First-principles data

Within DFT (r2SCAN), Ga₂In₃As₅ in No. 160 (-1.5% biaxial strain in the (0001) plane) is found to have a unit-cell parameter a of 4.134 Å, a lattice constant c of 51.95 Å, a theoretical density of 5.563 g/cm3, an avg. NN distance r_NN of 2.514 Å, a minimum first-shell distance around As of 2.446 Å and a distance from As to its farthest first-shell neighbor of 2.642 Å.